DFT results

According to DFT-HSE06, Mg$_5$V$_4$O$_9$ (No. 162) has a calculated energy gap of 2.88 eV.

According to G0W0 with spin-orbit coupling, tetragonal perovskite SrHfO$_3$ has a calculated energy gap of 6.30 eV. When SrHfO3 (cubic perovskite, Pm-3m) is measured, the band gap is 6.1 eV.